Calculated properties

Sc2BeTe4 [Pnma] | r2SCAN+rVV10 | E_form: -1.12 eV/atom
Ni3La2 [R-3m] | DFT-r2SCAN | E_form: -0.20 eV/atom
Au2Ag [P-3m1] | DFT-r2SCAN | magnetization M: 0.00 μ_B/atom
Ag2SiTe3 [Imm2] | r2SCAN+rVV10 | lowest antisite pair formation energy: 1.06 eV